compound  space group  system  method  remark  density of states N(E) averaged over approximately EF ± 0.4 eV [states/eV per atom]
Pd2BaAs2  P4/mmm  arsenic-site antimony (Sb(As)), 25% Sb  TPSS  -  0.516
CuPt-ordered Ga2AsSb  R3m  neutral antimony-site vacancy (V(Sb)), 52-atom cell  r2SCAN  -  0.086
Pt2Pd2GeSi  Pmmm  neutral Pt vacancy, 24-atom cell  PBEsol  -  0.333
In2NAs  R3m  Cd substituting for In (3-fold site), under -2% of biaxial strain in the (0001) plane (on the ordered crystal's own axes), 7.14% Cd  PBE  -  0.191
PdTiSi2  Pmn21  neutral titanium-on-silicon antisite defect (Ti(Si)) (next to 4 Pd, 4 Si and 3 Ti), 32-atom cell  PBEsol  -  0.500
Ni4CoSi10  Immm  neutral cobalt-on-nickel antisite defect (Co(Ni)) (site 2 of 2), 30-atom cell  vdW-DF-cx  -  0.183
MoSi3C4  P3m1  -  r2SCAN  doubtful: the average over energy may be far from the value at the Fermi level itself, and can even change the other way  0.286
eta2-CuAl  -  copper-site cobalt (Co(Cu)) (site 3 of 3), 1 in 15  LDA  -  0.216
Al2Ag3Ni3  Pmm2  -  LDA  -  0.584
ScBiSTe2  R3m  neutral sulfur-site vacancy (V(S)) (6-fold site), 30-atom cell  r²SCAN+rVV10+SOC  -  0.303
RhIrO4  Cmmm  neutral O vacancy (next to 2 Ir and 1 Rh), 24-atom cell  RPBE  -  0.512
NbSiC2  P3m1  carbon-site nitrogen (N(C)) (site 2 of 6), 1 in 18  PBEsol  -  0.408